First-principles data

The etch step (*Ge)2(*SiH)SiH + HCl(g) → (*Ge)2SiHCl + *SiH2 (HCl breaking the Si-Si dimer bond; Ge in place of two of the site's Si neighbours) on silicon (100)-(2×1) with a single hydrogen on each dimer atom (1.18 nm² surface cell) was studied in r2SCAN+rVV10, where its length of the new Si-Cl bond in the product equals 2.07 Å and its length of the new Si-H bond in the product equals 1.48 Å.

Within r2SCAN+rVV10, the etch step (*O)3Si(NH2) + HCl(g) → (*O)2SiCl(NH2) + *OH (HCl breaking the Si-O back bond) on (101)-oriented α-cristobalite SiO₂ with 4.9 single surface silanol groups per square nanometer (1.63 nm² surface cell) is found to have a length of the new Si-Cl bond in the product of 2.08 Å and a length of the new O-H bond in the product of 0.96 Å.